First-principles data

r²SCAN run on amorphous ternary oxide containing indium and gallium in a mole ratio of 1 to 5, Ga atom (bonded to 4 O at 1.82 to 1.92 Å), pristine, quenched model 4 (remark: such values missed their lab check; a learned potential made the glass) finished: ⁷¹Ga quadrupolar coupling constant C_Q = 24.6 MHz, electric-field-gradient (EFG) asymmetry η = 0.68
r²SCAN run on amorphous ternary oxide containing gallium and zinc in a mole ratio of 1 to 1, Ga atom (bonded to 5 O; 2.60 Å from the defect) at interstitial H (charge +1; as a hydroxyl; nearest metals Zn at 2.4 Å, Ga at 2.4 Å, Zn at 2.4 Å, Ga at 2.6 Å and Zn at 3.0 Å) (remark: such values missed their lab check; a learned potential made the glass; the sign means little, as η is near 1) finished: ⁷¹Ga quadrupolar coupling constant C_Q = -12.7 MHz, electric-field-gradient (EFG) asymmetry η = 0.90
LAK on r²SCAN geometries run on amorphous Ga2O3, Ga atom (neighbours O at 1.85, 1.85, 1.87 and 1.88 Å; nearest metal Ga at 2.85 Å; 2.23 Å from the defect) at an O vacancy (charge +2; the missing O was bonded to 3 Ga; nearest metals Ga at 2.2 Å, Ga at 2.5 Å, Ga at 2.5 Å, Ga at 3.0 Å and Ga at 3.6 Å) (remark: such values missed their lab check; a learned potential made the glass) finished: ⁷¹Ga quadrupolar coupling constant C_Q = 17.7 MHz, electric-field-gradient (EFG) asymmetry η = 0.77
HSE06 on r²SCAN geometries run on amorphous ternary oxide containing gallium and zinc in a mole ratio of 2 to 1, Ga atom (bonded to 5 O; to 4 O without the defect; 3.39 Å from the defect) at an O vacancy (charge +2; the missing O was bonded to 2 Ga and 1 Zn; nearest metals Ga at 2.3 Å, Ga at 2.5 Å, Ga at 2.6 Å, Zn at 3.1 Å and Ga at 3.4 Å) (remark: such values missed their lab check; a learned potential made the glass) finished: ⁷¹Ga quadrupolar coupling constant C_Q = -21.4 MHz